Calculated properties

Calculations on Bi₂Au₂Pd (C2/m) with DFT (r2SCAN) yield an intraband plasma frequency of 4.76 eV, an rms band velocity at the Fermi level of 6.57 ×10⁵ m/s, a product of resistivity and mean free path of 15.1 ×10⁻¹⁶ Ω m², a lowest plasma frequency ωp of 4.25 eV, a largest principal value of ωp of 5.17 eV and a best-axis ρλ of 12.8 ×10⁻¹⁶ Ω m².
With DFT (r2SCAN), we obtain for AuRhFe₂ (P4/mmm) a real part of the relative permittivity at 633 nm of -11 and a dielectric loss factor ε″ at 633 nm wavelength of 30.
With DFT (r2SCAN), we obtain for NbNa₂F₆ (P4₂/mnm) a ΔE to next VB (same spin) of 0.00 eV.
Calculations on Pt₂RhMn (Cmmm) with DFT (r2SCAN) yield a maximum local spin magnetic moment μ_spin within a sphere of 4.05 Bohr magnetons.
Calculations on NpU₂Rb₂S₆ (C2/m) with r²SCAN+rVV10 yield a n(Np 5f) per atom summed over filled states of 4.1, an occupied Np 5f band centre relative to EF of -1.09 eV, a n(S 3p) per atom summed over filled states of 4.6 and an occupied S 3p band centre relative to EF of -3.52 eV.
Calculations on TiScC₂ (P6₃/mmc) with DFT (r2SCAN) yield a fraction of daylight transmitted by a 10-nm-thick film of 35 %, a hyperbolic spectral bandwidth Δ(ħω) of 0.00 eV and an average imaginary part of the interband relative permittivity (800–2500 nm) of 7.0.
Calculations on SnTi₃CN (P-3m1) with DFT (r2SCAN) yield a hyperbolic spectral bandwidth Δ(ħω) of 0.00 eV and an average imaginary part of the interband relative permittivity (800–2500 nm) of 43.
With DFT (r2SCAN), we obtain for SnIrRhLaP (P4/nmm) a n(P 3p) per atom summed over filled states of 3.5 and an occupied P 3p band centre relative to EF of -4.04 eV.